{"formula": "Hf3Zn", "sg": "Pmm2", "xc": "DFT (PBEsol)", "remark": "without LO-TO splitting", "maximum zone-center phonon frequency (no LO-TO splitting) [cm-1]": 153}
{"formula": "GeBi2Te4", "case": "sheet, biaxially strained in plane by +4%", "xc": "DFT (PBEsol)", "remark": "without LO-TO splitting", "maximum zone-center phonon frequency (no LO-TO splitting) [cm-1]": 156}
{"formula": "stannous oxide", "case": "sheet, biaxially strained in plane by +2%", "xc": "DFT (PBEsol)", "remark": "without LO-TO splitting", "maximum zone-center phonon frequency (no LO-TO splitting) [cm-1]": 505}
{"formula": "KTlBr2", "sg": "P-3m1", "xc": "DFT (PBEsol)", "remark": "without LO-TO splitting", "maximum zone-center phonon frequency (no LO-TO splitting) [cm-1]": 125}
{"formula": "In2GaNAs2", "sg": "P3m1", "xc": "MACE-MPA-0 (machine-learned potential)", "remark": "without LO-TO splitting", "maximum zone-center phonon frequency (no LO-TO splitting) [cm-1]": 486}
{"formula": "Hf2CN", "sg": "P4/mmm", "case": "-2.4% biaxial strain in the (001) plane", "xc": "DFT (PBEsol)", "remark": "without LO-TO splitting", "maximum zone-center phonon frequency (no LO-TO splitting) [cm-1]": 616}
{"formula": "TaWGe2", "sg": "P4/mmm", "xc": "r2SCAN meta-GGA", "remark": "without LO-TO splitting", "maximum zone-center phonon frequency (no LO-TO splitting) [cm-1]": 260}
{"formula": "Mg2AgCd", "sg": "Fm-3m", "case": "under an applied pressure of 2 GPa", "xc": "PET-MAD-S 1.6 (machine-learned potential)", "remark": "without LO-TO splitting", "maximum zone-center phonon frequency (no LO-TO splitting) [cm-1]": 239}